Calculated properties

disilicon dinitride oxide (Si$_2$N$_2$O) in Cmc2$_1$, substitutional Fe impurity at the Si site ($\mathrm{Fe_{Si}}$), charge +1, spin 3/2, about C1 symmetry, nucleus: Fe with 1 O at 1.74 Å and 3 N at 1.79 to 1.80 Å, part of the defect and with the most spin by PBEsol on HSE06 geometries (remark: the ground state is unsure) → site spin magnetisation (Voronoi-cell integration) 2.233 electrons
Hf$_2$CuSi$_4$ in Cmcm, r2SCAN-relaxed structure, c < a < b by PBEsol → specific Sharvin conductance, (001) plane 0.362 ×10¹⁵ S/m², specific Sharvin conductance, (100) plane 0.416 ×10¹⁵ S/m², specific Sharvin conductance, (010) plane 0.177 ×10¹⁵ S/m², specific Sharvin conductance, (110) plane 0.415 ×10¹⁵ S/m², specific Sharvin conductance, (101) plane 0.350 ×10¹⁵ S/m², specific Sharvin conductance, (011) plane 0.362 ×10¹⁵ S/m²
(OH + H)/Si(100)-(2×1) with one pair on every dimer and all pairs oriented alike along the row, band of the Hf-O stretch of O bonded to Hf and Si (mixed with the motion of the slab's own bonds; Si-O stretch of O bonded to Hf and Si; one mode per cell) at the reacting site after the step O-H* + HfCl4 → O-HfCl3* + HCl, cell covering 1.2 square nanometres by r2SCAN+rVV10 (remark: the product may have lower forms) → mean bond length ⟨r⟩ of the stretching bonds 1.921 Å, Cartesian force constant of the bonded pair projected onto the bond axis 20.9 eV/Å²
non-crystalline In–Ga–Zn oxide with [In]:[Ga]:[Zn] = 1:2:1, Ga atom (neighbours O at 1.81, 1.82 and 1.90 Å; H at 1.61 Å; nearest metal Zn at 2.77 Å; 1.61 Å from the defect) at an O vacancy holding one H (charge +1; as H on metal; the missing O was bonded to 1 In, 2 Ga and 1 Zn; nearest metals Ga at 1.8 Å, Ga at 2.1 Å, In at 2.2 Å, Zn at 2.4 Å and Zn at 3.6 Å) by r²SCAN (remark: not checked against measurements; a learned potential made the glass; without the cell's charged background, about 0.2 eV higher per unit of positive charge; with the core hole its sign may differ) → initial-state ΔBE(Ga 1s) vs. the Ga mean in the defect-free film 0.26 eV, initial-state gallium 1s core-electron binding energy minus that of the same atom without the defect 0.33 eV
gas-phase reaction SiI3N(C(CH3)(NCH3))(CH3) → SiIN(C(CH3)(NCH3))(CH3) + I2 by rev-vdW-DF2//PBE0-D3(BJ) (remark: not checked against measurements) → enthalpy of reaction at 298 K 215.7 kJ mol⁻¹
gaseous Ta(NMe2), name: (dimethylamido)tantalum by B2GP-PLYP-D3(BJ)//ωB97X-D3(BJ) (remark: not checked against measurements; spin-contaminated) → EA_v 0.01 eV, EA_adiab 0.08 eV, E(neutral) − E(anion) at the anion's equilibrium geometry 0.16 eV
hydroxylated α-cristobalite SiO$_2$(101) surface with a single-silanol density of 4.9 OH/nm², etch step (*NH)2(*O)SiF + HF(g) + H2O(g) → (*NH)(*O)SiF2···*NH2 + H2O(g) (HF adding across the Si-N back bond, with H2O as the proton's relay; NH in place of two of the site's O neighbours), simulation cell with a 1.63 nm² cross-section parallel to the surface by ωB97M-V//r2SCAN+rVV10 (remark: not checked against measurements) → co-adsorption energy of both molecules before reaction (negative if bound) -1.14 eV, energy change of reaction, separated reactants to products after desorption -0.31 eV, best-site net reaction energy including product desorption, relative to the separated reactants -0.50 eV, energy of the adsorbed product state with respect to the separated reactants -0.86 eV
wurtzite indium nitride in P6$_3$mc, substitutional Sb impurity at the In site ($\mathrm{Sb_{In}}$), defect charge +2, conc. 1E20 cm-3, w/o free-carrier scattering, directional avg. by r2SCAN + T-matrix and Boltzmann transport (remark: this method missed its lab check on dopants that give free carriers; the defect's scattering is probably a little low) → relative reduction in κ$_{ph}$ (300 K) 33 %, additional thermal resistivity at room temperature 4.1 m K/kW
rutile TiO$_2$ with 4 O replaced by F and 1 titanium vacancy in a supercell of 8 formula units, most stable configuration found, cell and ions fully relaxed, C2/m symmetry by r2SCAN+rVV10 (remark: not checked against measurements) → O-projected weight of the valence band edge 0.92, F-projected weight of the valence band edge 0.05, fraction of Ti character at the bottom of the conduction band 0.94, fraction of O character at the bottom of the conduction band 0.05
the gas-phase dissociation Mg(OH) → Mg + OH by CCSD(T)//ωB97X-D3(BJ) (remark: not checked against measurements) → bond strength (BDE, 0 K) 3.11 eV
niobium trialuminide (Al$_3$Nb) in I4/mmm, randomly distributed Nb vacancies, tetragonal D022, Nb-site defect fraction 25%, equivalent to 6.2 in every 100 lattice sites by r2SCAN on PBEsol geometries → electronic density of states at the Fermi energy, N(E$_F$) 0.25 states/(eV atom)
adsorbate-free Co(0001), C atom (bonded to 3 H and Si; one of 3 alike) of intact adsorbed SiMe3(NMe2), surface concentration Γ = 1.19 nm⁻² by r2SCAN ΔSCF on r2SCAN+rVV10 geometries (remark: not checked against measurements) → initial-state shift ΔE$_{init}$(C 1s) relative to C bonded to 3 H and Si in a free SiMe3(NMe2) molecule, corrected by adding the work function of the slab without adsorbate 1.49 eV